## osmium monosilicide [Pm-3m]
r2SCAN + SOC + Boltzmann transport results
remark: the same calculation in r2SCAN missed its lab check
phonon-limited electron mean free path at 295 K, calculated as ρλ divided by the phonon-limited resistivity: 33.1 nm
current-weighted mean electron scattering length λ_mfp at 295 K: 39.0 nm

## auricupride (Cu3Au)
r2SCAN + SOC + Boltzmann transport results
remark: the same calculation in r2SCAN missed its lab check
phonon-limited electron mean free path at 295 K, calculated as ρλ divided by the phonon-limited resistivity: 27.7 nm
current-weighted mean electron scattering length λ_mfp at 295 K: 29.8 nm

## WRh3 [P63/mmc]
r2SCAN + SOC + Boltzmann transport results
remark: the same calculation in r2SCAN missed its lab check
electron mean free path in the a direction at 295 K, as the ρλ product over the electron-phonon resistivity: 4.88 nm
λ_c at 295 K, electron mean free path from (ρλ)_c/ρ_ph,c: 4.21 nm
current-weighted electron MFP along a at 295 K: 6.65 nm
c-axis electron mean free path at 295 K (current-weighted average): 5.60 nm

## PtCd [P4/mmm]
PBEsol + Boltzmann transport results
remark: the same calculation in r2SCAN missed its lab check
electron mean free path in the a direction at 295 K, as the ρλ product over the electron-phonon resistivity: 28.6 nm
λ_c at 295 K, electron mean free path from (ρλ)_c/ρ_ph,c: 35.1 nm
current-weighted electron MFP along a at 295 K: 31.4 nm
c-axis electron mean free path at 295 K (current-weighted average): 36.6 nm

## Ti3B4 [Immm]
r2SCAN + Boltzmann transport results
remark: this method missed its lab check
electron mean free path in the a direction at 295 K, as the ρλ product over the electron-phonon resistivity: 10.4 nm
phonon-limited electron mean free path at 295 K along the b axis, calculated as ρλ divided by the phonon-limited resistivity: 11.7 nm
λ_c at 295 K, electron mean free path from (ρλ)_c/ρ_ph,c: 11.4 nm
current-weighted electron MFP along a at 295 K: 11.9 nm
electron mean free path along [010], weighted by contribution to the current, at 295 K: 12.8 nm
c-axis electron mean free path at 295 K (current-weighted average): 12.2 nm

## AgAuZn2 [Fm-3m]
r2SCAN + SOC + Boltzmann transport results
remark: the same calculation in r2SCAN missed its lab check
phonon-limited electron mean free path at 295 K, calculated as ρλ divided by the phonon-limited resistivity: 12.2 nm
current-weighted mean electron scattering length λ_mfp at 295 K: 12.9 nm

## ZrNi2Al5 [I4/mmm]
RPBE + Boltzmann transport results
remark: the same calculation in r2SCAN missed its lab check
electron mean free path in the a direction at 295 K, as the ρλ product over the electron-phonon resistivity: 11.3 nm
λ_c at 295 K, electron mean free path from (ρλ)_c/ρ_ph,c: 12.4 nm
current-weighted electron MFP along a at 295 K: 12.9 nm
c-axis electron mean free path at 295 K (current-weighted average): 13.4 nm

## metallic lithium [Fm-3m]
r2SCAN + Boltzmann transport results
phonon-limited electron mean free path at 295 K, calculated as ρλ divided by the phonon-limited resistivity: 11.0 nm
current-weighted mean electron scattering length λ_mfp at 295 K: 11.9 nm